| crystal | space group | functional | result |
|---|---|---|---|
| rhombohedral Pb2NaKBr6 | R3 | PBEsol | C13 16.62 GPa; C33 22.94 GPa; C44 7.61 GPa; Poisson's ratio (Voigt–Reuss–Hill average) 0.375; longitudinal sound velocity vl (polycrystalline) 2.438 km/s; transverse acoustic velocity vT in polycrystalline form 1.089 km/s |
| tetragonal Fe2CaSi2N | I4/mmm | HSE06 | C13 67.19 GPa; C33 322.6 GPa; C44 77.79 GPa; largest single-site spin moment (m_max) 2.541 μB; Poisson's ratio (Voigt–Reuss–Hill average) 0.321 |
| tetragonal Ca2NaSbO | P4/mmm | PBEsol | C13 24.46 GPa; C33 109.7 GPa; C44 43.55 GPa; Poisson's ratio (Voigt–Reuss–Hill average) 0.188; longitudinal sound velocity vl (polycrystalline) 5.518 km/s; transverse acoustic velocity vT in polycrystalline form 3.422 km/s |
| rhombohedral Ga7P5As2 | R3m | PBEsol | C13 37.66 GPa; C33 165.4 GPa; C44 44.28 GPa; Poisson's ratio (Voigt–Reuss–Hill average) 0.242; Vickers hardness (empirical model) 7.553 GPa; longitudinal sound velocity vl (polycrystalline) 5.700 km/s |
| hexagonal BeKAs | P-6m2 | HSE06 | C13 6.49 GPa; C33 69.06 GPa; C44 17.91 GPa; Poisson's ratio (Voigt–Reuss–Hill average) 0.199; longitudinal sound velocity vl (polycrystalline) 5.337 km/s; transverse acoustic velocity vT in polycrystalline form 3.272 km/s |
| MgCdZn2S4 | R3m | PBEsol | C13 44.83 GPa; C33 122.2 GPa; C44 18.35 GPa; Poisson's ratio (Voigt–Reuss–Hill average) 0.345; longitudinal sound velocity vl (polycrystalline) 5.047 km/s; transverse acoustic velocity vT in polycrystalline form 2.455 km/s |
| tetragonal AuSr2LiO4 | P4/mmm | HSE06 | C13 30.13 GPa; C33 168.0 GPa; C44 36.60 GPa; Poisson's ratio (Voigt–Reuss–Hill average) 0.288; longitudinal sound velocity vl (polycrystalline) 4.896 km/s; transverse acoustic velocity vT in polycrystalline form 2.672 km/s |
| tetragonal TlCr2 | I4/mmm | PBEsol | C13 141.7 GPa; C33 181.2 GPa; C44 82.63 GPa; Poisson's ratio (Voigt–Reuss–Hill average) 0.316; longitudinal sound velocity vl (polycrystalline) 4.740 km/s; transverse acoustic velocity vT in polycrystalline form 2.459 km/s |